TiFeSi (space group Amm2) / r2SCAN meta-GGA / E_f: -0.65 eV/atom
NiTe₂Zr₆ (space group P6̄2m, no. 189) / r2SCAN meta-GGA / ħω_p (intraband, unscreened): 2.82 eV / smallest principal Drude plasma energy ħω_p: 1.04 eV / lowest bulk plasmon energy: 17.76 eV / solar-weighted absorptance of an optically thick sample: 44 % / luminous transmittance of a 10 nm thick film: 23 % / width of the energy range where the principal components of Re ε differ in sign: 0.00 eV
Bi₂InSe₄ (space group R3̄m, no. 166) / r2SCAN+rVV10 / mean Bi Bader volume: 24.8 Å³ / mean In Bader volume: 20.1 Å³ / mean Se Bader volume: 31.0 Å³
IrMoTa₂ (space group P4/mmm, no. 123) / r2SCAN meta-GGA / calculated band gap: 0.00 eV